Calculated properties

| Formula | Space group | Functional | Remark | Total magnetic moment per atom [μB/atom] |
|---|---|---|---|---|
| cubic Ca24Hf3RuO32 | Pm-3m, No. 221 | DFT (r2SCAN) | the magnetic order is undecided | 0.03 |
| orthorhombic MgBe2Te3 | Cmc21, No. 36 | r2SCANh | - | 0.00 |
| tetragonal AcMgTe | I4/mmm, No. 139 | r2SCAN+rVV10 | - | 0.00 |
| rhombohedral SrBi2Se4 | R-3m, No. 166 | HSE06+D3 | - | 0.00 |
| orthorhombic La3Pd3Zn8 | Immm, No. 71 | DFT (PBEsol) | - | 0.00 |
| monoclinic YNi3P2 | C2/m, No. 12 | DFT (r2SCAN) | - | 0.00 |
| monoclinic ZnBeSi2N4 | Pc, No. 7 | HSE06+D3 | - | 0.00 |
| monoclinic KBa16Cu15O24 | Cm, No. 8 | r2SCANh | - | 0.00 |
| orthorhombic MgZn3O4 | Pmn21, No. 31 | hybrid DFT (HSE06) | - | 0.00 |
| orthorhombic Ta3GaC | Cmcm, No. 63 | revTPSS | - | 0.00 |
| monoclinic UCuSb2 | P21/m, No. 11 | r2SCAN+rVV10 | the magnetic order is undecided | 0.66 |
| Nb2GaC MAX phase | - | DFT (PBEsol) | - | 0.00 |
| hexagonal ErRh6Ge4 | P-6m2, No. 187 | DFT (r2SCAN) | 4f moments left out | 0.00 |
| cubic TiV2O7 | Pa-3, No. 205 | hybrid DFT (HSE06) | - | 0.00 |
| pyrite-type OsTe2 | - | DFT (r2SCAN) | - | 0.00 |
| tetragonal ZrIn3 | I4/mmm, No. 139 | DFT (r2SCAN) | - | 0.00 |
| hexagonal KRh2Sn | P63/mmc, No. 194 | DFT (r2SCAN) | - | 0.00 |
| rhombohedral Zr8O7Se8S | R3, No. 146 | r2SCANh | - | 0.00 |
| orthorhombic Ca2Pt2Si | Fdd2, No. 43 | DFT (r2SCAN) | - | 0.00 |
| Ta2MoOs | Fm-3m | DFT (r2SCAN) | - | 0.00 |
| rhombohedral Dy4Ti3SnO14 | R-3m, No. 166 | DFT (r2SCAN) | 4f moments left out | 0.00 |
| trigonal CaLaNi2Si2 | P-3m1, No. 164 | DFT (r2SCAN) | - | 0.00 |
| monoclinic Sc2V2C3 | C2/m, No. 12 | r2SCAN+rVV10 | - | 0.00 |
| triclinic Ca3SnV12O32 | P1, No. 1 | hybrid DFT (HSE06) | the magnetic order is undecided | 0.08 |
| hexagonal LuYO3 | P63/mmc, No. 194 | DFT (r2SCAN) | - | 0.00 |
| rhombohedral Co7Pt6 | R-3m, No. 166 | DFT (r2SCAN) | - | 1.24 |
| triclinic Ba2CoZr3F20 | P1, No. 1 | PBE0 | the magnetic order is undecided | 0.19 |
| orthorhombic NdMn2 | Ama2, No. 40 | DFT (r2SCAN) | 4f moments left out | 0.02 |
| rhombohedral TaRu5Si4 | R-3m, No. 166 | DFT (r2SCAN) | - | 0.00 |
| orthorhombic HfZr3N4 | Cmmm, No. 65 | DFT (r2SCAN) | - | 0.00 |
| Bi2Sn2Te5 | P-3m1 | rev-vdW-DF2 | - | 0.00 |
| monoclinic CdRu15C64O64 | C2/m, No. 12 | r2SCAN+rVV10 | - | 0.00 |